## decomposition of chemisorbed or physisorbed CH3NH to surface-bound CH2NH and H on Al/Ir-terminated IrAl(110)
optB88-vdW//rev-vdW-DF2 results
remark: not checked against measurements
reaction energy relative to isolated adsorbed species, without coadsorbate interactions: -0.16 eV

## surface reaction Cp(ads) → CHCHCHCHCH(ads) on Ru(10-11)
r2SCAN+rVV10//rev-vdW-DF2 results
remark: not checked against measurements
reaction energy relative to isolated adsorbed species, without coadsorbate interactions: -0.18 eV